Simulation summary

When aqueous [SiF3(OH)3]²⁻ (octahedral, singlet) is calculated with B3LYP-D4/C-PCM with 12 explicit outer waters, the d_avg(Si–F) is 1.735 Å, the average silicon–hydroxide bond distance is 1.776 Å, the number of hydrogen bonds donated to outer-sphere water molecules is 2 and the number of solute–outer water hydrogen bonds with the solute as acceptor is 9.
We ran r2SCAN meta-GGA on an O atom (bonded to 3 In at 2.01 to 2.15 Å) in amorphous In-Ga-Zn oxide (In:Ga:Zn = 2:1:2) (defect-free, quenched sample 4) (remark: such values missed their lab check; a learned potential made the glass) and found that its NQCC C_Q for ¹⁷O is 4.63 MHz and its η_Q is 0.49.
When a substrate-free HfO2 film 2 cation layers thick, cut parallel to the (001) plane of the tetragonal P42/nmc crystal (planes indexed using lattice constants 3.6, 3.6, 5.2 Å, after adsorption of 2 H2O on each face of the 25 Å² cell) is calculated with r²SCAN+rVV10 (remark: this method missed its lab check; the film left that phase as it relaxed, and what it became depends on the search; the bare film was held to its symmetry), the adsorption energy per H2O relative to the bare film (negative if favorable) is -1.458 eV.
We ran ωB97M-V//PBE0-D3(BJ) on the gas-phase reaction InMe2Cl → InMeCl + Me (remark: not checked against measurements) and found that its bond dissociation enthalpy at 298 K is 266.0 kJ/mol, its Gibbs free energy change of the reaction at 298 K and 1 bar is 220 kJ/mol, its Gibbs free energy change of the reaction at 500 K and 1 bar is 187 kJ/mol and its Gibbs free energy change of the reaction at 700 K and 1 bar is 154 kJ/mol.
When a Ga atom (bonded to 4 O; 2.46 Å from the defect) at an O vacancy holding two H (charge 0; as two H on metals; the missing O was bonded to 1 In and 2 Ga; nearest metals Ga at 2.1 Å, Ga at 2.4 Å, In at 2.5 Å, Ga at 2.9 Å and Ga at 3.3 Å) in a-In–Ga–Zn–O with cation ratio In:Ga:Zn = 1:4:1 is calculated with LAK on r²SCAN geometries (remark: such values missed their lab check; a learned potential made the glass), the C_Q(⁷¹Ga) is 27.2 MHz.
We ran ωB97M-V//ωB97X-D3(BJ) on the reactant-side complex (MoO2Br2 + Si(OH)(OSiH3)3 → MoO2(OH)Br + SiBr(OSiH3)3, gas phase) (singlet; second reactant: a molecular model of a lone silanol; surface modeled: silica) (remark: not checked against measurements) and found that its ΔH(298 K) relative to separated reactants is -45.6 kJ/mol.
When the surface reaction CH3N(CH3)CH2CHN(CH3)CH3_ads → CH3N(CH3)CH2CHN(CH2)CH3_ads + H_ads on CoAl(110), Al/Co termination is calculated with optB88-vdW//rev-vdW-DF2 (remark: not checked against measurements), the ΔE_r (each adsorbed species calculated separately) is -0.48 eV.
We ran ωB97M-V//ωB97X-D3(BJ) on the gas-phase H + Nb(CH3)3Cl2 abstraction product complex before dissociation into Nb(CH3)3Cl and HCl (doublet state) (remark: not checked against measurements) and found that its ΔH(298 K) relative to separated reactants is -66.1 kJ/mol.